{"compound": "α-cristobalite SiO2(101) with 2.4 OSiMe3 and 2.4 OH per nm²", "system": "F atom (in F2N; bonded to N; one of 2 alike) of reacted NF3 (split into CH3F2N (with CH3 from the slab, with no bond to the surface) and F (on Si)), coverage 0.61 per nm²", "method": "r2SCAN ΔSCF on r2SCAN+rVV10 geometries", "remark": "not checked against measurements; one of several forms of this termination; other products may be lower", "F 1s binding energy shift relative to F bonded to N in gas-phase NF3 [eV]": -3.23, "initial-state F 1s chemical shift referenced to N-bonded F in the free NF3 molecule [eV]": -1.92, "final-state effect on the F 1s core-electron binding energy shift from F bonded to N in gaseous NF3 [eV]": -1.31}
{"compound": "bare monoclinic HfO2(-111)", "system": "F atom (bonded to 2 Hf of the surface) of reacted NF3 (split into NO (with O from the slab, with no bond to the surface) and 3 × F (on Hf)), coverage 0.76 per nm²", "method": "PBEsol ΔSCF on r2SCAN+rVV10 geometries", "remark": "not checked against measurements; other products may be lower", "F 1s binding energy shift relative to F bonded to N in gas-phase NF3 [eV]": -4.38}
{"compound": "clean (110) surface of NiAl", "system": "F atom (bonded to Si; one of 2 alike) of intact adsorbed SiF4, adsorbed at an areal density of 1.08/nm²", "method": "PBEsol ΔSCF on r2SCAN+rVV10 geometries", "remark": "not checked against measurements; partly dissociated, with a bond stretched by over 18%", "F 1s XPS chemical shift referenced to F bonded to Si in the free SiF4 molecule after addition of the adsorbate-free surface's work function [eV]": -3.99}
{"compound": "bare α-Al2O3(0001)", "system": "F atom (bonded to Al of the surface; one of 2 alike) of reacted SiF2 (split into Si (on O) and 2 × F (on Al)), coverage 0.73 per nm²", "method": "HSE06 ΔSCF on r2SCAN+rVV10 geometries", "remark": "not checked against measurements; other products may be lower", "F 1s binding energy shift relative to F bonded to Si in gas-phase SiF2 [eV]": -4.30}